Calculated properties

BaCuAuF₆ (barium copper gold fluoride) (C2, no. 5) was studied in r2SCAN meta-GGA, where its net magnetization equals 0.00 Bohr magnetons per atom.
Within r2SCAN+D3(BJ), Al₂B (aluminum boride) (P6₃/mmc, no. 194) (on the lattice of Al2C) is found to have a density of states within about 0.2 eV of the Fermi energy of 0.289 states/eV per atom.
Within mBEEF, Nb₃MoC₂N₂ (Pmm2, no. 25) is found to have a calculated energy band gap of 0.00 eV.
Within GGA-PBEsol, cubic Laves phase ZrNi₂ is found to have a density of states within about 0.2 eV of the Fermi energy of 1.049 states/eV per atom, an arithmetic mean of the Voigt and Reuss shear moduli of 81.19 GPa, a Young's modulus (Voigt–Reuss–Hill average) of 212.2 GPa, an elastic stiffness constant C11 of 276.1 GPa, an elastic stiffness constant C12 of 136.4 GPa and an elastic stiffness constant C44 of 89.77 GPa.
Ca₆Si₂O (Fm3̄m, no. 225) was studied in r2SCANh, where its calculated energy band gap equals 0.89 eV.
Pb₂Sn₂CdTe₅ (lead tin cadmium telluride) (P3m1, no. 156) was studied in BLYP, where its ΔE_f equals -0.42 eV per atom.
InGaAlAs3 (C2221) was studied in DFT-LDA, where its calculated energy band gap equals 0.42 eV.
Within GGA-PBEsol, LaCu₂GaGe (lanthanum copper gallium germanide) (I4mm, no. 107) is found to have a volume of 17.7 Å3/atom.
MoSe₃ (molybdenum selenide) (P2₁/c, no. 14) was studied in r2SCAN meta-GGA, where its frequency of the lowest Γ-point optical mode (negative values denote imaginary frequencies) equals 31.30 1/cm.
LiAu2Sn (Fm-3m) was studied in r2SCAN+rVV10 (remark: doubtful), where its average v_F equals 11.16 10⁵ m/s.
Within MS2, PtSeTe (P3m1, no. 156) is found to have a density of states within about 0.2 eV of the Fermi energy of 0.318 states/eV per atom and an average v_F of 4.760 10⁵ m/s.
Within MACE-MPA-0 (machine-learned potential), Cs₄RbCuO₂Te (P4/mmm, no. 123) is found to have a volume of 37.6 Å3/atom.
intermetallic ScRhPd₂ (P4/mmm, no. 123) was studied in DFT-LDA, where its ΔE_f equals -0.73 eV per atom.
Within DFT-LDA, intermetallic NbCu₃ (P4/mmm, no. 123) is found to have a volume of 12.5 Å3/atom.
Within PET-OMat-S (machine-learned potential), LT-TiPtGe (-1.6% biaxial strain in the (001) plane) (remark: without LO-TO splitting) is found to have a top zone-centre optical mode of 242 1/cm.
Cu3Au-type MnNi₃ (-2% uniaxial strain along [110]) was studied in PET-OMat-S (machine-learned potential), where its strain energy equals 3.727 meV atom⁻¹ and its uniaxial tensile stress (negative in compression) equals -5.487 GPa.